{"compound": "TiCrCu4Al2", "space_group": "P4/mmm", "method": "r²SCAN", "first-neighbor distance r(Cu–Al) [Å]": 2.57, "first-neighbor distance r(Ti–Cu) [Å]": 2.57, "first-neighbor distance r(Cr–Cu) [Å]": 2.60}
{"compound": "AgFeSc2", "space_group": "#123", "method": "r²SCAN", "first-neighbor distance r(Sc–Fe) [Å]": 2.76, "first-neighbor distance r(Sc–Ag) [Å]": 2.98}